The (100) surface of Ti₂CaSrO₆ (I4̄2m) (8.1 Å slab) was studied in BEEF-vdW, where its ionization energy equals 6.41 eV. The (010) surface of HgZn4S3Te2 (Cm) (4.1 Å film) was studied in HISS, where its ionization energy equals 6.51 eV. The (010) surface of PbSnSTe (Cm) (6.4 Å film) was studied in HISS, where its ionization energy equals 4.94 eV. Within r2SCAN meta-GGA, the (10-10) surface of Cs3ClBr2 (P-3m1) (13.0 Å film) is found to have an ionization energy of 5.00 eV.